tetragonal Al₂CrZn [I-4m2]
functional: GGA-PBEsol
formation energy: -0.08 eV per atom

tetragonal InPt₂W [P4/mmm]
functional: HSE
remark: doubtful
mean Fermi velocity: 5.896 10⁵ m/s

monoclinic HfPt₁₀Ta [C2/m], -3% (001) biaxial strain, out-of-plane dimension fixed
functional: CHGNet 0.3.0 (machine-learned potential)
lowest optical phonon at the zone centre (negative if imaginary): 53.34 cm⁻¹

NaGaO2 [R-3m]
functional: HSE
density: 4.221 g/cm³
mean distance to the nearest neighbour: 2.036 Å
lattice constant a: 3.020 Å
lattice constant c: 18.63 Å
mean distance from the Na site to its 2 nearest neighbours: 2.088 Å
experiment: NaGaO2 (β-NaFeO2 type, Pna21): density 3.91 g/cm³

TaNb2Au6Al3 [Cmmm]
functional: PET-OMAD-S (machine-learned potential)
lowest optical phonon at the zone centre (negative if imaginary): 57.35 cm⁻¹

tetragonal Ag₂Au₃ [I4/mmm]
functional: mBEEF
remark: doubtful
density of states within about 0.2 eV of the Fermi level: 0.225 states/eV per atom

tetragonal AlCu₂GaSe₄ [I-4]
functional: HSE
remark: without LO-TO splitting
highest zone-center phonon frequency: 353 cm⁻¹

trigonal Be₅CdTe₆ [P31m]
functional: HSE
theoretical smallest direct gap: 3.132 eV

trigonal Ca₂MgS₃ [P-3m1]
functional: SCAN
mean electron effective mass: 0.45 electron masses

Sn3PbS3Se [Cm]
functional: r²SCAN
remark: doubtful: the cell and its end members may not have kept one structure
energy of mixing from Pb4S3Se and Sn4S3Se in the C2/m structure: -2.914 meV/atom

triclinic AlCdGaSSe₃ [P1], +2% (001) biaxial strain, out-of-plane dimension fixed
functional: GGA-PBEsol
lowest optical phonon at the zone centre (negative if imaginary): 63.97 cm⁻¹

Li2HF [C2/m]
functional: GGA-PBEsol
longitudinal speed of sound in a polycrystal: 8.100 km/s
transverse speed of sound in a polycrystal: 5.168 km/s
elastic Debye temperature: 844.6 K

LiLuNiSn [F-43m], -2% biaxial strain in the (001) plane
functional: SevenNet-l3i5 (machine-learned potential)
lowest optical phonon at the zone centre (negative if imaginary): 108.5 cm⁻¹

rhombohedral GaSSi [R-3m]
functional: optB88-vdW
volume: 22.3 Å³ per atom

orthorhombic AsGa₅N₄ [Imm2]
functional: PET-OMat-S (machine-learned potential)
volume: 13.5 Å³ per atom

SrAg2GeS4 [I222]
functional: PET-OMat-S (machine-learned potential)
remark: without LO-TO splitting
highest zone-center phonon frequency: 363 cm⁻¹

orthorhombic AuLaSSrTe₂ [Cmcm]
functional: GGA-PBEsol
lowest optical phonon at the zone centre (negative if imaginary): 29.65 cm⁻¹

rhombohedral Al₆AsInP₆ [R3m]
functional: GGA-PBEsol
lowest optical phonon at the zone centre (negative if imaginary): 40.95 cm⁻¹

orthorhombic germanium(IV) selenide [C222]
functional: optB88-vdW
volume: 27.8 Å³ per atom

tetragonal AgCuIn₄ [P4/mmm]
functional: GGA-PBEsol
density of states within about 0.4 eV of the Fermi level: 0.352 states/eV per atom

monoclinic AlGe₃Pt₄ [Pm]
functional: r²SCAN
transverse speed of sound in a polycrystal: 2.283 km/s
elastic Debye temperature: 301.1 K

InB3N2Sb2 [P-4m2]
functional: r²SCAN
volume: 14.2 Å³ per atom

P2Se [P21/m], -0.75% biaxial strain in the (001) plane
functional: r2SCAN+D3(BJ)
volume: 20.8 Å³ per atom

tetragonal BaNOY [P4/mmm]
functional: GGA-PBEsol
shear modulus (Hill average): 65.05 GPa
Young's modulus (Hill average): 162.8 GPa
elastic constant C11: 226.8 GPa
elastic constant C12: 89.48 GPa
elastic constant C13: 56.49 GPa
elastic constant C33: 152.3 GPa

monoclinic Ag₃O₆ScY₂ [C2/m]
functional: r²SCAN
mean distance from the Ag site to its 2 nearest neighbours: 2.064 Å

orthorhombic Al₃AsInP₃ [Pmm2]
functional: r2SCAN+D3(BJ)-ATM
lowest optical phonon at the zone centre (negative if imaginary): 78.25 cm⁻¹
mean electronic relative permittivity: 8.027
long-wavelength refractive index (mean over directions): 2.833

rhombohedral Au₂Pd₂SbSn [R3m]
functional: r²SCAN
density of states within about 0.2 eV of the Fermi level: 0.380 states/eV per atom
Drude plasma energy (mean over directions): 4.898 eV
Drude plasma energy (in the basal plane): 5.315 eV
Drude plasma energy (along c): 3.936 eV
resistivity times mean free path, ρλ (mean over directions): 15.65 10⁻¹⁶ Ω m²
resistivity times mean free path, ρλ (in the basal plane): 13.95 10⁻¹⁶ Ω m²

tetragonal HfIn₂Tl [I-4m2]
functional: r2SCAN+SOC
volume: 22.5 Å³ per atom

Ga5AlP4Sb2 [Pmm2]
functional: GGA-PBEsol
remark: doubtful
mean electron effective mass: 0.11 electron masses

trigonal NbPt₃S₈ [P-3m1], keeping the NbSn₃S₈ lattice
functional: LDA
theoretical band gap: 0.00 eV

trigonal Ba₃NbS₉SrTa [P3m1]
functional: HSE
density: 4.306 g/cm³
mean distance to the nearest neighbour: 2.584 Å
lattice constant a: 6.958 Å
lattice constant c: 9.770 Å
mean distance from the S site to its first shell of neighbours: 2.460 Å

monoclinic Cd₂HgSe₃ [Cc], (001) in-plane biaxial strain of +1.5%
functional: TPSS
theoretical smallest direct gap: 0.166 eV